| Compound | Space group | Case | Functional | Remark | Result | experiment |
|---|---|---|---|---|---|---|
| Ga₃B₅N₄As₄ | Cm, no. 8 | neutral antisite arsenic on the gallium sublattice (next to 1 N), relative to the pure elements, supercell of 32 atoms | rMS-RPBEl | doubtful: it includes the strain energy of another functional's geometry | ΔEf 0.92 eV | - |
| Sr2Ir4SnSb3 | P-4m2 | neutral Sr vacancy, 30-atom cell | r2SCAN-L | - | electronic density of states near the Fermi level (within about 0.4 eV) 0.574 states/eV per atom | - |
| CaIrO3-type MgSiO₃ | - | arsenic dopant on a magnesium site, 1 of 6 replaced | DFT (PBEsol) | - | energy of substitution 7.30 eV | - |
| α-Zn₃P₂ | - | - | r2SCAN+D3(BJ)-ATM+SOC | - | formation energy -0.26 eV/atom | formation enthalpy -159.1 kJ/mol (298 K) |
| WMo₂Cr | P4/mmm, no. 123 | (110) surface plane, 8.7 Å thick | WC | doubtful: it includes the strain energy of another functional's geometry | surface energy σ 3.18 J/m2 | - |
| Rh₃Cu | R3̄m, no. 166 | (101̄0) surface plane, 7.7 Å thick | hybrid DFT (HSE06) | - | electronic density of states near the Fermi level (within about 0.2 eV) 0.721 states/eV per atom | - |
| alpha-TeO₂ | P4₁2₁2, no. 92 | calcium dopant on a tellurium site, 1 of 8 replaced | DFT (PBEsol) | - | computed maximum bandgap in the neighbourhood of the Fermi energy 1.557 eV; computed energy gap between occupied and unoccupied states 1.557 eV | undoped TeO2 (α, P41212): optical gap 3.75 eV |
| ZrTeS₄ | - | free-standing 2D crystal | hybrid DFT (HSE06) | - | electron affinity 4.62 eV | - |
| InAl₃AsSb₃ | Pm, no. 6 | neutral indium vacancy, relative to the pure elements, supercell of 32 atoms | PET-OMat-S (machine-learned potential) | - | ΔEf 2.08 eV | - |
| PtSbAs | P2₁3, no. 198 | (001) surface plane, 12.4 Å thick | DFT (PBEsol) | - | surface energy σ 1.06 J/m2 | - |
| WCr8 | I4/mmm | - | WC | doubtful: it includes the strain energy of another functional's geometry | formation energy 0.06 eV/atom | - |
| HfAu₄Ga | - | thin film exposing the (100) face, thickness ≈ 7 Å, indexed as {110} in the underlying tetragonal cell, Pd substituted for the outermost Au | DFT (r2SCAN) | - | electronic density of states near the Fermi level (within about 0.2 eV) 0.442 states/eV per atom | - |
| La4Pt3Cu | Pmm2 | neutral Cu interstitial, 32-atom cell | hybrid DFT (HSE06) | - | electronic density of states near the Fermi level (within about 0.4 eV) 0.639 states/eV per atom | - |
| LuVO₃ | Pnma, no. 62 | - | HSEsol | - | magnetization M 0.40 μB per atom | - |
| chalcopyrite-type CuPN₂ | - | vanadium dopant on a phosphorus site, 1 of 10 replaced | BEEF-vdW | doubtful: it includes the strain energy of another functional's geometry | energy of substitution -1.19 eV | - |
| Mn2FePd3Ni3 | R32 | - | DFT (PBEsol) | not the ground state | formation energy 0.05 eV/atom | - |